First-principles data

Formula  Symmetry  System  Theory  Remark  Highest zone-center phonon frequency [cm⁻¹]
CaMg$_2$As$_2$  P$\bar{3}$m1  (0001) biaxial strain, ε$_∥$ = +1.6%, ε$_⊥$ = 0  PET-OMat-S+D3(BJ) (machine-learned potential)  without LO-TO splitting  273
hexagonal Rb$_3$Sb  P6$_3$/mmc  ε_[1$\bar{1}$00] = -1.5%, uniaxial  revPBE+D3  without LO-TO splitting  90
ScGa$_2$AlS$_6$  R3  -  PET-MAD-S 1.6 (machine-learned potential)  without LO-TO splitting  372
Pt3Fe  Pm-3m  on the lattice of Ni3Fe  EAM (force field)  without LO-TO splitting  305